Computed values

Compound; Space group; Functional; Maximum local spin magnetic moment μ_spin within a sphere [μB]
monoclinic Ba3FeSb2O9; C2/m; r²SCAN+U; 3.45
monoclinic Na3Cr(AsO4)(CO3); P21/m; r²SCAN+U; 3.13
tetragonal Rb3Re2OBr10; I4/mmm; r²SCAN+rVV10; 1.02
tetragonal Ti6MnCu; I4/mmm; r²SCAN; 0.53
orthorhombic Mg6MnRh5; Cmmm; r²SCAN; 4.09
monoclinic MnNiSi2; Cm; r²SCAN; 1.12
V3PdAu; I4mm; r²SCAN; 1.40
monoclinic V3MnGa; C2/m; r²SCAN; 2.73